DFT results

MoSi3C4 in Fmm2 by PBEsol+DMFT -> largest persistent d-electron local moment in the paramagnet 1.501 μB, largest instantaneous d-shell magnetic moment 2.153 μB
CoFeMnScC in Pmmm by PBEsol+DMFT -> largest persistent d-electron local moment in the paramagnet 1.352 μB, largest instantaneous d-shell magnetic moment 2.244 μB, effective mass enhancement 2.553
Cs2CrHg2Br4 in I4/mmm by PBEsol+DMFT -> largest persistent d-electron local moment in the paramagnet 3.957 μB, largest instantaneous d-shell magnetic moment 4.029 μB
Cu3AlPt2TaTi in Pmm2 by PBEsol+DMFT -> largest persistent d-electron local moment in the paramagnet 0.213 μB, largest instantaneous d-shell magnetic moment 1.607 μB, effective mass enhancement 1.078
Cu3Au2Ni4 in C2/m by PBEsol+DMFT -> largest persistent d-electron local moment in the paramagnet 0.323 μB, largest instantaneous d-shell magnetic moment 1.006 μB, effective mass enhancement 2.240
Pd14CrTe in P4/mmm, neutral point defect V_Pd (site 1 of 5), 32-atom cell by PBEsol+DMFT -> largest persistent d-electron local moment in the paramagnet 4.403 μB, largest instantaneous d-shell magnetic moment 4.480 μB
wolframite-type nickel molybdate in P2/c, point defect Pt_Mo, 1 in 4 by PBEsol+DMFT -> largest persistent d-electron local moment in the paramagnet 1.512 μB, largest instantaneous d-shell magnetic moment 1.699 μB
1T-vanadium disulfide, point defect F_S, 12.5% F by PBEsol+DMFT -> largest persistent d-electron local moment in the paramagnet 0.889 μB, largest instantaneous d-shell magnetic moment 1.953 μB
PdPt4Fe in P4/mmm, (110) surface, 7.7 Å film by PBEsol+DMFT -> largest persistent d-electron local moment in the paramagnet 2.931 μB, largest instantaneous d-shell magnetic moment 3.068 μB
full-Heusler AlFeCo2, point defect Mn_Co, 1 in 16 by PBEsol+DMFT -> largest persistent d-electron local moment in the paramagnet 2.555 μB, largest instantaneous d-shell magnetic moment 2.860 μB
Ni3PdFe2Mn2 in P4/mmm, (110) surface, 5.6 Å film by PBEsol+DMFT -> largest persistent d-electron local moment in the paramagnet 3.876 μB, largest instantaneous d-shell magnetic moment 3.964 μB
γ′-Co3Ti, (311) surface, 4.3 Å film by PBEsol+DMFT -> largest persistent d-electron local moment in the paramagnet 0.947 μB, largest instantaneous d-shell magnetic moment 1.643 μB, effective mass enhancement 2.096
Zn4RhY in F-43m, neutral point defect V_Rh, 24-atom cell by PBEsol+DMFT -> largest persistent d-electron local moment in the paramagnet 0.000 μB, largest instantaneous d-shell magnetic moment 1.122 μB
ZnNi4O5 in C2/m by PBEsol+DMFT (remark: not the ground state) -> largest persistent d-electron local moment in the paramagnet 1.882 μB, largest instantaneous d-shell magnetic moment 1.911 μB
V3Ti2C4 in C2/m, point defect W_V (5-fold site), 1 in 9 by PBEsol+DMFT -> largest persistent d-electron local moment in the paramagnet 0.115 μB, largest instantaneous d-shell magnetic moment 1.741 μB
D019 Ir3W in P63/mmc, point defect Mn_W, 16.7% Mn by PBEsol+DMFT -> largest persistent d-electron local moment in the paramagnet 3.658 μB, largest instantaneous d-shell magnetic moment 3.805 μB